Si(111), with one F on each top Si atom, recoil ejection of Si from the surface, kick along the outward normal to the Si atom, which has 4 Si-Si bonds to the surface and lies 2.36 Å below the highest atom, 1.15 nm² cell at 0 K by PBEsol on r²SCAN geometries (remark: the same calculation in r2SCAN missed its lab check on differences between elements' cohesive energies) => energy to remove a neutral Si atom to infinity without relaxation 9.00 eV
pristine amorphous HfO2 surface, recoil ejection of O from the surface, O recoil perpendicular to and away from the surface, site 1.21 Å below the outermost atom, 3 O–Hf surface bonds, cell area 1.19 nm², 0 K by r²SCAN+rVV10 on r²SCAN geometries (remark: not checked against measurements; a learned potential made the glass) => energy to remove a neutral O atom to infinity without relaxation 9.73 eV